* amorphous-phase InGaZnO4, O atom (bonded to 1 In, 2 Ga and 1 Zn; to 2 Ga and 1 Zn without the defect; 3.10 Å from the defect) at an O vacancy holding one H (charge -1; as H on metal; the missing O was bonded to 1 In and 2 Ga; nearest metals Ga at 1.5 Å, Zn at 1.6 Å, Zn at 2.3 Å, Ga at 2.5 Å and Ga at 3.0 Å): HSE06 on r2SCAN geometries (remark: such values missed their lab check; a learned potential made the glass; metals trap two of the electrons, and in HSE06 such forms are almost never as stable as charge +1) quadrupole coupling C_Q of ¹⁷O 3.43 MHz